First-principles data

When Al7Ni in #139 is calculated with r²SCAN, the c44 is 77.52 GPa, the Poisson's ratio νH in the Hill approximation is 0.255, the polycrystalline longitudinal sound velocity is 7.447 km s⁻¹, the transverse sound velocity vt of the polycrystalline aggregate is 4.273 km s⁻¹ and the elastic Debye temperature θD is 575.1 K.
We ran PBEsol on CdAl2HfO6 in P-6m2 (on the lattice of CdGa2HfO6) and found that its optical reflectivity at a wavelength of 589 nm is 11.10 %, its 589 nm refractive index is 1.972, its extinction coefficient at 589 nm is 0.200, its 193 nm refractive index is 1.936 and its extinction coefficient at 193 nm is 0.791.
When Fe2YBaO5 in #123 is calculated with r²SCAN, the DOS within ~0.2 eV of EF is 0.230 states/eV per atom, the spin polarization near EF is -62.40 % and the maximum site-projected spin moment is 3.857 Bohr magnetons.
When RuSc6Se2 in #189 (at 3 GPa) is calculated with r²SCAN, the computed band gap is 0.00 eV.